First-principles data

amorphous Ga-Zn oxide (Ga:Zn = 1:2), O atom (bonded to 2 Ga and 2 Zn at 1.83 to 2.14 Å), defect-free, quenched sample 5 | HSE06 on r2SCAN geometries (remark: such values missed their lab check; a learned potential made the glass; the sign means little, as η is near 1) | ¹⁷O quadrupole coupling C_Q (eQV_zz/h) 1.89 MHz
amorphous multicomponent oxide with In, Ga and Zn cations in a mole ratio of 1:1:4, O atom (bonded to 1 Ga and 2 Zn; 1.59 Å from the defect) at interstitial H (charge -1; as a hydroxyl; nearest metals Zn at 2.3 Å, Zn at 2.5 Å, Zn at 2.5 Å, Zn at 2.6 Å and Ga at 2.9 Å) | LAK on r2SCAN geometries (remark: such values missed their lab check; a learned potential made the glass; it may ionize in a larger cell; metals trap two of the electrons, and in HSE06 such forms are almost never as stable as charge +1; includes a lasting rearrangement of the glass) | ¹⁷O quadrupole coupling C_Q (eQV_zz/h) -3.99 MHz
non-crystalline Ga-Zn oxide of metal composition Ga:Zn = 5:1, O atom (bonded to 3 Ga at 1.83 to 2.09 Å), defect-free, quenched sample 8 | r2SCAN (remark: such values missed their lab check; a learned potential made the glass) | ¹⁷O quadrupole coupling C_Q (eQV_zz/h) 4.94 MHz | asymmetry parameter η of the electric field gradient tensor 0.72
non-crystalline In-Zn oxide of metal composition In:Zn = 5:1, O atom (bonded to 3 In; 3.33 Å from the defect) at interstitial H (charge -1; as a hydroxyl; nearest metals Zn at 2.3 Å, Zn at 2.6 Å, In at 2.7 Å, In at 2.7 Å and In at 3.0 Å) | r2SCAN (remark: such values missed their lab check; a learned potential made the glass; it may ionize in a larger cell; metals trap two of the electrons, and in HSE06 such forms are almost never as stable as charge +1; includes a lasting rearrangement of the glass) | ¹⁷O quadrupole coupling C_Q (eQV_zz/h) 3.56 MHz | asymmetry parameter η of the electric field gradient tensor 0.65
non-crystalline In-Zn oxide of metal composition In:Zn = 1:1, O atom (bonded to 1 In and 2 Zn; 2.88 Å from the defect) at an O vacancy (charge +2; the missing O was bonded to 2 In and 2 Zn; nearest metals Zn at 2.4 Å, In at 2.5 Å, Zn at 2.7 Å, In at 2.8 Å and Zn at 2.9 Å) | HSE06 on r2SCAN geometries (remark: such values missed their lab check; a learned potential made the glass) | ¹⁷O quadrupole coupling C_Q (eQV_zz/h) 3.46 MHz
amorphous In-Ga-Zn oxide (In:Ga:Zn = 2:3:1), O atom (bonded to 2 Ga and 1 Zn; to 2 Ga and 2 Zn without the defect; 2.36 Å from the defect) at an O vacancy (charge 0; the missing O was bonded to 1 In and 2 Ga; nearest metals In at 1.3 Å, Ga at 1.8 Å, Ga at 2.4 Å, In at 3.3 Å and Zn at 3.5 Å) | LAK on r2SCAN geometries (remark: such values missed their lab check; a learned potential made the glass) | ¹⁷O quadrupole coupling C_Q (eQV_zz/h) 4.60 MHz
non-crystalline In-Ga oxide of metal composition In:Ga = 3:1, O atom (bonded to 1 In and 2 Ga at 1.86 to 2.24 Å), defect-free, quenched sample 6 | HSE06 on r2SCAN geometries (remark: such values missed their lab check; a learned potential made the glass) | ¹⁷O quadrupole coupling C_Q (eQV_zz/h) 3.92 MHz
amorphous In2O3, O atom (bonded to 4 In; 3.02 Å from the defect) at interstitial H (charge +1; as a hydroxyl; nearest metals In at 2.4 Å, In at 2.6 Å, In at 2.7 Å, In at 2.9 Å and In at 3.0 Å) | LAK on r2SCAN geometries (remark: such values missed their lab check; a learned potential made the glass) | ¹⁷O quadrupole coupling C_Q (eQV_zz/h) 1.85 MHz